Simulation summary

the reactant complex of the gas-phase oxidative addition RhCp(CO) + SiH2Cl2 → Rh(SiH2Cl)CpCl(CO), singlet by PBE0-D3(BJ)//ωB97X-D3(BJ) (remark: not checked against measurements) => H − H(separated reactants) at 298 K -74.7 kJ/mol
product complex of the gas-phase reaction Si(CH3)2(N(CH3)2)2 + Si(O)(OSiH3)3 → Si(CH3)2(N(CH3)2)(N(CH2)(CH3)) + Si(OH)(OSiH3)3, doublet; second reactant: a molecular model of a non-bridging oxygen, which is an Si-O radical; surface modeled: silica by PBE0-D3(BJ)//ωB97X-D3(BJ) (remark: not checked against measurements) => H − H(separated reactants) at 298 K -172.4 kJ/mol
reactant complex (RC) for the insertion reaction MoOCl₃ + SiH₂ → MoO(SiH₂Cl)Cl₂ in the gas phase, doublet spin state by PBE0-D3(BJ)//ωB97X-D3(BJ) (remark: not checked against measurements) => H − H(separated reactants) at 298 K -73.9 kJ/mol
reactant complex (RC) for the insertion reaction ScCl₃ + SiF₂ → Sc(SiClF₂)Cl₂ in the gas phase, multiplicity = 1 by PBE0-D3(BJ)//ωB97X-D3(BJ) (remark: not checked against measurements) => H − H(separated reactants) at 298 K -111.5 kJ/mol
pre-reaction complex of the gas-phase protolysis TaF₅ + N₂H₄ → Ta(NH₂NH)F₄ + HF, multiplicity = 1 by PBE0-D3(BJ)//ωB97X-D3(BJ) (remark: not checked against measurements) => H − H(separated reactants) at 298 K -131.3 kJ/mol
post-reaction complex of the ligand exchange ZrF₄ + AlH₃ → ZrHF₃ + AlH₂F in the gas phase, multiplicity = 1 by PBE0-D3(BJ)//ωB97X-D3(BJ) (remark: not checked against measurements) => H − H(separated reactants) at 298 K -99.2 kJ/mol
intermediate of the gas-phase silylation Pt(CH3)2(cod) + Si2H6 → Pt(SiH3)(CH3)(cod) + SiH3CH3, singlet, whose only reacting bonds are the old Pt-C and the new Pt-Si; cod: 1,5-cyclooctadiene by PW6B95-D3(BJ)//ωB97X-D3(BJ) (remark: not checked against measurements) => H − H(separated reactants) at 298 K -36.1 kJ/mol
reactant complex (RC) for the insertion reaction SiH(CH₃)₃ + SiH₂ → CH₃SiH₂SiH(CH₃)CH₃ in the gas phase, multiplicity = 1 by PBE0-D3(BJ)//ωB97X-D3(BJ) (remark: not checked against measurements) => H − H(separated reactants) at 298 K -85.7 kJ/mol